Calculated properties

The reaction Zr* + 4 F* + 3 Ga(NMe2)3(g) → Zr vacancy + ZrF(NMe2)3(g) + 3 GaF(NMe2)2(g) at a top Zr atom (originally bonded to 6 F; already out on the surface, 6.4 Å from its lattice site) on fluorinated (-111) surface of monoclinic ZrO<sub>2</sub> with 18.0 F atoms per nm² (restructured surface, 1.33 nm² supercell) was studied in HSE06-D3(BJ)//r²SCAN+rVV10 (remark: r2SCAN+rVV10 missed its lab check on which materials etch; the last uptake includes an O atom's return to its site; the surface has many rebuilt forms, and lower ones may exist; the surface is metastable, as it has a lower form), where its ΔE<sub>rxn</sub> per atom removed (overall reaction) equals 3.76 eV.
The reaction Hf* + 4 F* + 4 Sn(acac)2(g) → Hf vacancy + Hf(acac)4(g) + 4 SnF(acac)(g) at a top Hf atom (originally bonded to 6 F) on HfF<sub>4</sub>(-111) slab (1.78 nm² supercell) was studied in RPBE//r²SCAN+rVV10 (remark: r2SCAN+rVV10 missed its lab check on which materials etch), where its ΔE<sub>rxn</sub> per atom removed (overall reaction) equals 0.78 eV.
Within ωB97M-V//r²SCAN+rVV10, the reaction Al* + 3 F* + 2 iPrOH(g) → AlF(OiPr)2(g) + 2 HF(g) at the added Al atom (originally bonded to 5 F) on α-AlF<sub>3</sub> (01-12) surface with one additional AlF<sub>3</sub> unit on it (1.92 nm² supercell) (remark: r2SCAN+rVV10 missed its lab check on which materials etch) is found to have a ΔE<sub>rxn</sub> per atom removed (overall reaction) of 4.23 eV.
Within RPBE//r²SCAN+rVV10, the reaction Ga* + 3 F* + HNMe2(g) → GaF2(NMe2)(g) + HF(g) at the added Ga atom (originally bonded to 6 F) on GaF3(01-12) with one added GaF3 unit (2.01 nm² cell) (remark: r2SCAN+rVV10 missed its lab check on which materials etch) is found to have a ΔE<sub>rxn</sub> per atom removed (overall reaction) of 1.27 eV.